Q: What does hybrid DFT (HSE06) give for B4AsP3 (P6_3mc) (remark: doubtful: it includes the strain energy of another functional's geometry)?
A: The BP–BAs mixing energy (P63mc endmembers as reference) is 6.999 meV/atom.